HSE06 on r²SCAN geometries gives a Zn atom (bonded to 4 O; 2.78 Å from the defect) at interstitial H (charge -1; as a hydroxyl; nearest metals In at 2.6 Å, Zn at 2.6 Å, Ga at 2.7 Å, In at 2.7 Å and In at 2.7 Å) in amorphous InGaZnO4 (remark: such values missed their lab check; a learned potential made the glass; metals trap two of the electrons, and in HSE06 such forms are almost never as stable as charge +1) a C_Q (e²qQ/h) of ⁶⁷Zn of 21.7 MHz.
DFT (PBEsol) gives La₂RhSi₃ (P6/mmm) (r2SCAN lattice parameters and atomic positions) a ρλ along the a axis at constant λ of 33.4 ×10⁻¹⁶ Ω m², a ρ₀λ product along c (constant mean free path approximation) of 25.1 ×10⁻¹⁶ Ω m² and a ρ×λ figure of merit (constant mean free path, from the isotropic average of the conductivity tensor) of 30.1 ×10⁻¹⁶ Ω m².
transition-state theory on r²SCAN+rVV10 gives bis(tert-butylimido)bis(dimethylamido)molybdenum adsorbed on Cu₂O(100) slab with 5.6 bridge-bonded OH per nm² (native Cu oxide model) (in-plane cell area 1.43 nm², pressure of the gas 10 Pa) (remark: not checked against measurements) a log10 of the equilibrium site occupancy (fraction of sites) by the intact molecule at 250 °C, neglecting reactions of -4.7.
HSE06 on r²SCAN geometries gives rhombohedral InGaZnO₄ (R3m) with Hf substituting for 11.1% of the Ga (1.4×10²¹ dopants per cm³) (periodically doped crystal, Ga and Zn segregated by layer, neutral dopants, cell held at the pristine r2SCAN size and shape, no spin-orbit interaction) (remark: this method missed its lab check) a conductivity effective mass along c (pristine host, rigid-band model, same electron density) of 0.534 mₑ and an optical effective mass perpendicular to the c axis (undoped host, rigid bands, same electron concentration) of 0.424 mₑ.
transition-state theory on rev-vdW-DF2//r²SCAN+rVV10 gives the reaction Hacac → acac* + H* (by O-H scission; Hacac = acetylacetone (enol)) on amorphous Ta₂O₅ with 4.7 OH per 100 Å² of surface (in-plane cell area 1.27 nm², pressure of the gas 10 Pa) (remark: this method missed its lab check on sticking probabilities; one patch of a glass that a learned potential made; the slab has a lower form; with estimated vibrations) a common logarithm of the forward reaction rate coefficient (per second, from the adsorbed state) at 250 °C of 11.4.
optB88-vdW//PBE0-D3(BJ) predicts that the gas-phase reaction Ti(CH3)2Cp2 → TiCp2 + C2H6 (remark: not checked against measurements) has a reaction enthalpy Δ_rH at T = 298 K of 59.9 kJ mol⁻¹.
PBEsol ΔSCF on r²SCAN+rVV10 geometries predicts that a C atom (in C6H17HfN2; bonded to 3 H and N; 3.9 Å above the adsorbate-free surface's top heavy atom) of the adsorbed product of the step O-Hf(NEtMe)3* + H2 → O-HfH(NEtMe)2* + HNEtMe (earlier: Hf(NEtMe)4 binds at O-H and loses NEtMe as HNEtMe) on (101)-oriented α-cristobalite SiO₂ with a single-silanol surface concentration of 4.9 × 10¹⁴ cm⁻² (surface concentration Γ = 0.61 nm⁻²) (remark: not checked against measurements; the product may have lower forms) has a C 1s BE shift with respect to C attached to 3 H and one N in gas-phase tetrakis(ethylmethylamino)hafnium of -0.04 eV.
r²SCAN on HSE06 geometries gives Mg at the Si position paired with a C vacancy defect (Mg_{Si}–Vac_{C}) in 4H-SiC (4H polytype, charge +1, spin 1/2, on the hexagonal site of Si and the quasi-cubic site of C, about C1 symmetry, nucleus: C with 4 Si at 1.88 to 1.89 Å, 2.91 Å from the atom with the most spin, the 3rd highest in isotropic coupling's size of 3 such) (remark: in a test radical the isotropic part was over 25% off the all-electron value) a ¹³C Fermi contact term a of 14.1 MHz and a ¹³C anisotropic hyperfine parameter b (A∥ = a + 2b) of 6.19 MHz.
LAK on r²SCAN+rVV10 geometries gives N-doped 2H-MoS₂ (P63/mmc, 6.25% of S sites substituted, 2.3×10²¹ cm⁻³) (bulk layered compound, periodic impurities in the neutral charge state, lattice vectors from r2SCAN+rVV10 before doping, SOC off) (remark: not checked against measurements; its carriers are neither clearly free nor bound) a shift of the conduction band minimum on doping, referenced to the host atomic cores of 0.130 eV, a band-unfolding weight of the CBM state of 87 % and an atom-projected weight of N at the conduction band edge E_C of 0.7 %.
hybrid DFT (HSE06) predicts that interstitial H in Si2ON2 (Cmc21) (remark: a lower state may be missing) has a highest stable charge state of 1 e and a lower limit of the stable charge states of -1 e.
r²SCAN on HSE06 geometries gives S on a lattice site (S_{Si}) in Si (charge +1, spin 1/2, about C3v symmetry, nucleus: Si with 4 Si at 2.35 to 2.37 Å, 2.35 Å from the atom with the most spin, mean of 9 alike) (remark: the isotropic part lacks core polarization) an isotropic ²⁹Si hyperfine parameter A_iso of 6.55 MHz and a silicon-29 dipolar hyperfine coupling constant (A∥ − A_iso)/2 of 0.30 MHz.
ωB97X-D3(BJ) predicts that gaseous MoO(CH3)Cl2 has a net dipole moment of 0.95 D.
r²SCAN on r²SCAN+rVV10 geometries predicts that 2H-WS2 (P63/mmc) with V on 12.5% of the W sites (2.3×10²¹ cm⁻³) (bulk layered crystal, periodic array of neutral dopants, at the undoped r2SCAN+rVV10 lattice, no spin-orbit coupling) (remark: not checked against measurements) has a mean energy of the minority-spin V d level in the valence band (above the valence band edge) of -0.530 eV, a bottom of the minority-spin V d level in the valence band (above the valence band edge) of -0.700 eV, a top of the minority-spin V d level in the valence band (above the valence band edge) of 0.020 eV, a filling of the minority-spin V d level in the valence band of 42 % and a share on V of the minority-spin V d level in the valence band of 31 %.
transition-state theory on optB88-vdW//r²SCAN+rVV10 predicts that bis(ethylcyclopentadienyl)ruthenium adsorbed on a full inhibitor layer of bis(dimethylamino)dimethylsilane (bound by SiMe2(NMe2)2 + 2 H* → SiC4H13N* + C2H7N; 2.0 per nm²), less one molecule per cell, on amorphous WO3 with 4.1 OH per nm² (a model of tungsten's native oxide) (1.46 nm² cell, gas at 10 Pa) (remark: not checked against measurements; one patch of a glass that a learned potential made; with estimated vibrations) has a log10 of the equilibrium site occupancy (fraction of sites) by the intact molecule at 250 °C, neglecting reactions of -1.8.
a collision-limit estimate on r²SCAN-D4//PBE0-D3(BJ) with Lindemann falloff predicts that the gas-phase reaction Al(N(CH3)2)2(Me-amd) → Al(CH3NCH2)(N(CH3)2)(Me-amd) + H (Me-amd: N,N'-dimethylacetamidinate) (remark: not checked against measurements) has a log10(k_max / s⁻¹) at 300 °C in 100 Pa N₂, with k_max an upper bound on the rate constant of -14.5.
r²SCAN+rVV10 predicts that the reaction HCl(g) → Cl(surface) + 1/2 H2(g) on bare Cu(110) following chlorine adsorption, 2.8 × 10¹⁴ cm⁻² Cl added (lateral cell area of 0.72 nm²) (remark: this method missed its lab check) has an avg. reaction energy, zero to current coverage of -1.60 eV.